With G0W0@ωB97X-D3(BJ)//ωB97X-D3(BJ), we obtain for gaseous BMe2(NC4H8) (name: dimethyl(pyrrolidino)borane) (remark: not checked against measurements) a binding energy of occupied level 16 counted down from the HOMO, degenerate levels counted once of 21.6 eV, a binding energy of occupied level 17 counted down from the HOMO, degenerate levels counted once of 22.4 eV, a binding energy of occupied level 18 counted down from the HOMO, degenerate levels counted once of 23.4 eV, a binding energy of occupied level 19 counted down from the HOMO, degenerate levels counted once of 24.4 eV and a binding energy of occupied level 20 counted down from the HOMO, degenerate levels counted once of 28.3 eV.